Cd2(NH3)F4 [R-3m] by r²SCAN+rVV10 -> net moment 0.00 μB/atom
Li₂BaTiSe₄ [I4̄2m] by r²SCAN+rVV10 -> net moment 0.00 μB/atom
Sr₂CuO₂(O₂) [P1̄], (001) slab by r²SCAN+U+rVV10 -> ionization energy 5.04 eV
Y₃ThCu₈ [Pmm2], (120) slab by r2SCAN -> surface energy 1.34 J/m2
SrGe₂B₂O₈ [Pnma] by HSE06 -> computed least direct gap 5.94 eV
Mg₄CdTe₅ [I4/m], (310) slab by r²SCAN+rVV10 -> semilocal electron affinity 4.37 eV, semilocal ionisation energy 4.83 eV
SnAs₂O₇ [P2₁] by r2SCAN -> shear modulus 31 GPa, Young's modulus 77 GPa
Ba₃Hg(PF₆)₈ [Amm2], (001) slab by r2SCAN -> surface energy 0.04 J/m2